Computed values

- InN (0001) growth surface, 2×2, with N adatoms and H surface coverage, reaction Al(CH3)3(g) + H* → Al(CH3)2* + CH4(g) (exchange with a surface group; the molecule's C atom bonds to the surface group's H atom, and the rest of the molecule stays on the surface) at a surface N adatom, 1.30 nm² slab cell: rev-vdW-DF2//r2SCAN+rVV10 (remark: not checked against measurements) adsorption energy before reaction, E(adsorbed) − E(separated) -1.64 eV, ΔE_rxn from the separated reactants to the separated products -1.21 eV, reaction energy excluding product desorption (separated reactants to adsorbed products) -1.42 eV, desorption energy of the gaseous product 0.20 eV
- bixbyite-type Y2O3(111) prehydroxylated with 3.1 OH/nm² in bridge sites, after uptake of 2.1 HCl/nm², lateral cell area of 1.94 nm²: rev-vdW-DF2//r2SCAN+rVV10 (remark: a rebuilt layer, which a real surface needn't reach) shift of the vacuum level from the unmodified surface, relative to the potential deep in the slab 0.24 eV